r2SCAN predicts that an In atom (neighbours O at 2.04, 2.10, 2.23, 2.29, 2.33 and 2.63 Å; nearest metal Ga at 2.92 Å; 3.8 Å from the defect) at an O vacancy (charge +2; the missing O was bonded to 1 In, 1 Ga and 1 Zn; nearest metals Ga at 1.7 Å, Zn at 2.4 Å, In at 2.9 Å, Zn at 3.1 Å and In at 3.6 Å) in amorphous InGaZnO4 cooled from the melt at 270 K/ps (remark: not checked against measurements; a learned potential made the glass; the structure isn't a minimum in HSE06; without the cell's charged background, about 0.2 eV higher per unit of positive charge; with the core hole its sign may differ) has an initial-state In 1s core-level binding energy shift relative to the In average in the defect-free film of 0.45 eV and an initial-state ΔBE(In 1s) vs. the same atom without the defect of 0.81 eV.